Calculated properties

We ran r2SCAN with spin–orbit coupling + Boltzmann transport on YCoSi$_2$ [Cmcm] (remark: the same calculation in r2SCAN missed its lab check) and found that its electron mean free path in the a direction at 295 K, as the ρλ product over the electron-phonon resistivity is 5.40 nm, its b-axis electron mean free path at 295 K, ρλ/ρ$_{ph}$ is 4.51 nm, its phonon-limited electron mean free path at 295 K along the c axis, calculated as ρλ divided by the phonon-limited resistivity is 5.52 nm, its current-weighted average electronic mean free path in the a direction at 295 K is 6.02 nm, its b-axis electron mean free path at 295 K (current-weighted average) is 4.64 nm and its c-axis electron mean free path at 295 K (current-weighted average) is 5.96 nm.